Calculated properties

orthorhombic Nb2BC (Cmcm), spin-orbit: if heavy
functional: DFT (r2SCAN)
r2SCAN square-wire resistivity ρ (w = 8 nm, T = 300 K, any SOC correction included): 37.7 uOhm cm

monoclinic Tm11S15 (C2/m)
functional: DFT (r2SCAN)
shear modulus: 43 GPa
tensile modulus: 105 GPa

cubic Ba2CrOsO6 (Fm-3m), temperature: 300
functional: Boltzmann equation in r²SCAN
mean relative phonon linewidth at 300 K (BTE, r2SCAN): 1.50 %
proportion of κL due to wave-like phonon tunnelling at 300 K (Boltzmann equation, r2SCAN): 2.00 %

monoclinic Ag2ZnO2 (P21/c)
functional: DFT (r2SCAN)
formation energy per atom: -0.68 eV atom⁻¹

hexagonal Ti2NbB6 (P6/mmm)
functional: DFT (r2SCAN)
formation energy per atom: -1.01 eV atom⁻¹

rhombohedral CdAlSbTe (R3m), temperature: 300
functional: Boltzmann equation in PET-MAD, on a structure that the potential relaxed and DFT didn't
off-diagonal fraction κOD/κL at 300 K (phonon Boltzmann transport, MLFF): 0.62 %
four-phonon scattering fraction for heat-carrying phonons at 300 K (BTE, MLIP): 19.8 %
phonon mean free path at which the normalized cumulative κL reaches 0.5 (BTE with an MLFF, T = 300 K): 65.8 nm
300 K lattice thermal conductivity (LTC) along a from the Peierls–Boltzmann equation using a machine-learned potential: 9.18 W/mK
MLIP-BTE κl ∥ b at 300 K: 9.18 W/mK
c-axis lattice thermal conductivity at 300 K from the Boltzmann transport equation with a machine-learned potential: 6.66 W/mK

rhombohedral ScSbSe3 (R3m)
functional: r²SCAN+rVV10
crystallographic density Dx: 5.26 g/cm3
E_compound − E_competing phases: 41 meV per atom
cohesive energy: 4.11 eV atom⁻¹

ThAl2 (P6/mmm)
functional: DFT-PBEsol
theoretical bandgap energy: 0.00 eV